First-principles data

Task: estimate the r²SCAN result for Pt6AlIn [P4/mmm] (P4/mmm configuration, 67% heteroatomic pairs).
Answer: electronic DOS in a window of about ±0.4 eV centered on the Fermi energy 0.619 states/eV per atom and ΔE vs. Fm-3m order -12.75 meV per atom

Q: What does mBEEF give for SrOsFeSe6 [P-31m] (remark: not the ground state)?
A: The electronic DOS in a window of about ±0.4 eV centered on the Fermi energy is 0.490 states/eV per atom and the spin polarization near the Fermi level is -5.36 %.